chalcopyrite AISe (space group No. 122), (110)-oriented surface, 10.7 Å film by r2SCAN+D3(BJ)-ATM → theoretical band gap 1.35 eV; vs experiment: bulk AgInSe2 (chalcopyrite, I-42d): band gap 1.24 eV (300 K)
ordered Ga0.6Al0.4P (space group No. 160) by PET-MAD-S 1.6 (machine-learned potential) → volume per atom 20.4 A^3/atom
LiBeP (space group No. 129), (100)-oriented surface, 9.0 Å film by HSE06@PBE → electron affinity χ 2.79 eV
rhodium monogermanide (space group No. 62) by PBE → near-Fermi-level density of states (DOS, window half-width ≈ 0.2 eV) 0.468 states/eV per atom
Cu2Al3 (space group No. 164), O(i)^{0}, 30-atom cell, Al-rich by PBE → defect formation energy -2.49 eV
alpha-tin(II) oxide, two-dimensional (2D) nanosheet, 2 layers by r2SCAN+rVV10 → ionisation energy 4.78 eV; vs experiment: SnO (P4/nmm): ionisation energy 4.65 eV (film, p-type, measured in air, photoelectron spectroscopy in air)
AlGa2N3 (space group No. 44), (100)-oriented surface, 9.5 Å film by PBEsol → E_surf 2.11 J/m2
aluminium sulphide (space group No. 167), (0001)-oriented surface, 5.4 Å film by WC → electron affinity χ 4.20 eV